Calculated properties

hexagonal-diamond Ge (P63/mmc), -2% uniaxial strain along [1-100]
functional: DFT (r2SCAN)
total energy per atom referenced to zero strain: 4.204 meV atom⁻¹
uniaxial stress σ (positive in tension): -2.965 GPa

Au3 Pd1 Pt8 (No. 12)
functional: optB88-vdW
remark: doubtful: it includes the strain energy of another functional's geometry
enthalpy of formation: 0.05 eV atom⁻¹